Computed values

r²SCAN run on Hf4NiPd (P4/mcc) finished: interband part of Im ε(ω) at a photon energy of 0.5 eV = 121, interband part of Im ε(ω) at a photon energy of 0.75 eV = 92, interband part of Im ε(ω) at a photon energy of 1 eV = 60, interband part of Im ε(ω) at a photon energy of 1.25 eV = 43, interband part of Im ε(ω) at a photon energy of 1.5 eV = 32, interband part of Im ε(ω) at a photon energy of 2 eV = 19
r2SCAN+rVV10 run on BaPbMnSe3 (Cmcm) finished: Mn–Se nearest-neighbor distance = 2.51 Å, Pb–Se nearest-neighbor distance = 3.02 Å, Ba–Se nearest-neighbor distance = 3.32 Å